DFT results

Crystal, Space group, Method, dip position in the reflection spectrum [nm], dip reflectance [%]
SrCu2In2, C2/m, r2SCAN meta-GGA, 500, 47
orthorhombic Sr₂AuN, Cmcm, r2SCAN meta-GGA, 440, 31
tetragonal MgNiRuP₂, I4̄m2, r2SCAN meta-GGA, 420, 36
tetragonal Pt₁₂Zn₃Ge, P4/mmm, r2SCAN meta-GGA, 750, 57
V2FePd, P4/mmm, r2SCAN meta-GGA, 560, 59
Cu2AuGeSe4, I-42m, r2SCAN meta-GGA, 570, 22
tetragonal Sc₂ZrNi₂, P4/mbm, r2SCAN meta-GGA, 480, 49
Ni2CuAuZn4, R-3m, r2SCAN meta-GGA, 550, 43